At the DFT (r2SCAN) level, ScCoPdSn (P4/nmm) shows a shear modulus of 60 GPa and a Young's modulus of 156 GPa.
At the DFT (PBEsol) level, FeNb6O4 (P4/mmm) shows a shear modulus of 103 GPa and a Young's modulus of 267 GPa.
According to DFT (r2SCAN), Sc2Be6C4O (R-3m) has a shear modulus of 185 GPa and a Young's modulus of 422 GPa.
According to DFT (r2SCAN), Cr2Co4P3 (Pm) has a shear modulus of 112 GPa and a Young's modulus of 282 GPa.
At the r2SCAN+U level, VAsO4 (Pnma) shows a shear modulus of 56 GPa and a Young's modulus of 141 GPa.
At the DFT (r2SCAN) level, Ba8In6O17 (C2/m) shows a shear modulus of 37 GPa and a Young's modulus of 97 GPa.
According to DFT (r2SCAN), VMn4B3 (I4/mcm) has a shear modulus of 165 GPa and a Young's modulus of 392 GPa.
At the r2SCAN+rVV10 level, CsGaPo2 (C2/c) shows a shear modulus of 4.9 GPa and a Young's modulus of 13.6 GPa.
At the DFT (r2SCAN) level, MgBe8P6 (P2/m) shows a shear modulus of 69 GPa and a Young's modulus of 166 GPa.
At the r2SCAN+U+rVV10 level, MnPdF4 (R-3) shows a shear modulus of 36 GPa and a Young's modulus of 98 GPa.
According to r2SCAN+U, NiMoO3 (P-1) has a shear modulus of 75 GPa and a Young's modulus of 198 GPa.
At the DFT (r2SCAN) level, MgBeSiC2 (P3m1) shows a shear modulus of 135 GPa and a Young's modulus of 318 GPa.
At the r2SCAN+U level, La4Cu3MoO12 (P21/m) shows a shear modulus of 45 GPa and a Young's modulus of 120 GPa.
At the r2SCAN+U level, Ti2O3 (C2/c) shows a shear modulus of 75 GPa and a Young's modulus of 200 GPa. In the lab, Ti2O3 (R-3c) shows a shear modulus of 94.5 GPa.
At the DFT (r2SCAN) level, Zn2AuInO4 (R-3m) shows a shear modulus of 38 GPa and a Young's modulus of 106 GPa.
At the DFT (r2SCAN) level, ordered Hf0.5Ti0.5Fe2 (F-43m) shows a shear modulus of 93 GPa and a Young's modulus of 232 GPa.
According to DFT (r2SCAN), HfZr5W2Re10 (R3m) has a shear modulus of 62 GPa and a Young's modulus of 173 GPa.
At the r2SCAN+rVV10 level, CsNaPbF6 (P312) shows a shear modulus of 7 GPa and a Young's modulus of 20 GPa.
According to DFT (r2SCAN), fcc Cu has a shear modulus of 58 GPa and a Young's modulus of 154 GPa. Measurements on Cu (Fm-3m) find a shear modulus of 48 GPa (fcc) and a Young's modulus of 129.8 GPa (fcc).
According to DFT (r2SCAN), Zn3(PO4)2 (P21/c) has a shear modulus of 43 GPa and a Young's modulus of 113 GPa.
According to DFT (r2SCAN), Ti2MoFe6 (P63/mmc) has a shear modulus of 92 GPa and a Young's modulus of 232 GPa.
At the DFT (r2SCAN) level, VRu3 (Pm-3m) shows a shear modulus of 147 GPa and a Young's modulus of 380 GPa.
According to r2SCAN+U, Ba2SrY2Cu2PtO10 (C2/m) has a shear modulus of 54 GPa and a Young's modulus of 140 GPa.
According to DFT (r2SCAN), FeSnN2 (Pna21) has a shear modulus of 47 GPa and a Young's modulus of 128 GPa.